Simulation summary

CuV2O6 (112) (I-42d, No. 122)
functional: r2SCAN meta-GGA
remark: may be polar
surface formation energy: 0.50 J/m^2